Iron-site indium in Br4FeLi2 (space group Cmmm, orthorhombic) (site fraction 1/4) was studied in GGA-PBEsol, where its total spin moment per cell equals 11 Bohr magnetons and its maximum local spin moment equals 3.384 Bohr magnetons.
Within GGA-PBEsol, AuCuPd4 (space group P4/mmm, tetragonal) (remark: without LO-TO splitting) is found to have a highest Γ-point phonon frequency of 237 cm^-1.